Simulation summary

Formula & Method & Remark & Result \\
\hline
amorphous Ge35S50Te15 & r2SCAN with HSE06's shift & a learned potential made the glass; this method failed a lab check: Tauc gap, between like materials & theoretical optical band gap (Tauc) 1.54 eV \\
amorphous Al60Si24Ca16 oxynitride with 17% N & r2SCAN with HSE06's shift & a learned potential made the glass & theoretical optical band gap (Tauc) 5.35 eV; refractive index at 633 nm 1.722 \\
glassy silicon boron oxide (Si0.84B0.16O1.92) & r2SCAN with HSE06's shift & a learned potential made the glass & theoretical optical band gap (Tauc) 8.50 eV; refractive index at 633 nm 1.454 \\
glassy silicon bismuth lead oxide (Bi/(Si+Bi+Pb) = 0.33, Pb/(Si+Bi+Pb) = 0.28) & r2SCAN with HSE06's shift & a learned potential made the glass & theoretical optical band gap (Tauc) 3.83 eV; refractive index at 633 nm 2.031 \\
glassy silicon barium oxide (Si0.77Ba0.23O1.77) & r2SCAN with HSE06's shift & a learned potential made the glass & theoretical optical band gap (Tauc) 6.45 eV; refractive index at 633 nm 1.565 \\
amorphous Hf77Al23 oxynitride with 43% N & r2SCAN with HSE06's shift & a learned potential made the glass & theoretical optical band gap (Tauc) 3.66 eV; refractive index at 633 nm 2.321 \\
glassy silicon strontium oxide (Si0.76Sr0.24O1.76) & r2SCAN with HSE06's shift & a learned potential made the glass & theoretical optical band gap (Tauc) 6.55 eV; refractive index at 633 nm 1.556 \\
glassy zirconium hafnium niobium oxide (Hf/(Zr+Hf+Nb) = 0.33, Nb/(Zr+Hf+Nb) = 0.1) & r2SCAN with HSE06's shift & a learned potential made the glass & theoretical optical band gap (Tauc) 4.67 eV; refractive index at 633 nm 2.145 \\
glassy Se-Ge-Te (33 at.% Ge and 30 at.% Te, balance Se) & r2SCAN with HSE06's shift & a learned potential made the glass; this method failed a lab check: Tauc gap, between like materials & theoretical optical band gap (Tauc) 0.986 eV \\
glassy Ti-doped ZrO2 (23 cation % Ti) & r2SCAN with HSE06's shift & a learned potential made the glass & theoretical optical band gap (Tauc) 4.43 eV; refractive index at 633 nm 2.276 \\
glassy Se-Ge-Te (28 at.% Ge and 23 at.% Te, balance Se) & r2SCAN with HSE06's shift & a learned potential made the glass; this method failed a lab check: Tauc gap, between like materials & theoretical optical band gap (Tauc) 1.22 eV \\
amorphous Ge72Ti12Hf10Te6 oxide & r2SCAN with HSE06's shift & a learned potential made the glass & theoretical optical band gap (Tauc) 4.77 eV; refractive index at 633 nm 1.787 \\
glassy Hf-doped TiO2 (16 cation % Hf) & r2SCAN with HSE06's shift & a learned potential made the glass & theoretical optical band gap (Tauc) 4.13 eV; refractive index at 633 nm 2.361 \\
amorphous Ge44Se34Te22 & r2SCAN with HSE06's shift & a learned potential made the glass; this method failed a lab check: Tauc gap, between like materials & theoretical optical band gap (Tauc) 0.718 eV \\
glassy lanthanum titanium tellurium oxide (La/(La+Ti+Te) = 0.34, Ti/(La+Ti+Te) = 0.13) & r2SCAN with HSE06's shift & a learned potential made the glass & theoretical optical band gap (Tauc) 3.87 eV; refractive index at 633 nm 2.074 \\
glassy Si-Se-Ge (37 at.% Se and 21 at.% Ge, balance Si) & r2SCAN with HSE06's shift & a learned potential made the glass; this method failed a lab check: Tauc gap, between like materials & theoretical optical band gap (Tauc) 1.24 eV \\
amorphous As12Ge11Se77 & r2SCAN with HSE06's shift & a learned potential made the glass; this method failed a lab check: Tauc gap, between like materials & theoretical optical band gap (Tauc) 1.60 eV \\
glassy Se-Sb-As (36 at.% Sb and 9 at.% As, balance Se) & r2SCAN with HSE06's shift & a learned potential made the glass; this method failed a lab check: Tauc gap, between like materials & theoretical optical band gap (Tauc) 1.22 eV \\
glassy hafnium magnesium zirconium oxide (Mg/(Hf+Mg+Zr) = 0.23, Zr/(Hf+Mg+Zr) = 0.15) & r2SCAN with HSE06's shift & a learned potential made the glass & theoretical optical band gap (Tauc) 5.45 eV; refractive index at 633 nm 2.045 \\
amorphous Si57B30Ca13 oxynitride with 52% N & r2SCAN with HSE06's shift & a learned potential made the glass & theoretical optical band gap (Tauc) 4.87 eV; refractive index at 633 nm 1.773 \\
glassy aluminum silicon calcium oxide (Si/(Al+Si+Ca) = 0.29, Ca/(Al+Si+Ca) = 0.2) & r2SCAN with HSE06's shift & a learned potential made the glass & theoretical optical band gap (Tauc) 6.12 eV; refractive index at 633 nm 1.621 \\
glassy titanium aluminum tantalum oxide (Al/(Ti+Al+Ta) = 0.28, Ta/(Ti+Al+Ta) = 0.09) & r2SCAN with HSE06's shift & a learned potential made the glass & theoretical optical band gap (Tauc) 4.14 eV; refractive index at 633 nm 2.214 \\
glassy AlSiON (31.6 at.% Al, 11.1 at.% Si, 32.7 at.% O and 24.6 at.% N) & r2SCAN with HSE06's shift & a learned potential made the glass & theoretical optical band gap (Tauc) 4.74 eV; refractive index at 633 nm 1.833 \\
amorphous Si51Al37Zr12 oxide & r2SCAN with HSE06's shift & a learned potential made the glass & theoretical optical band gap (Tauc) 5.76 eV; refractive index at 633 nm 1.622 \\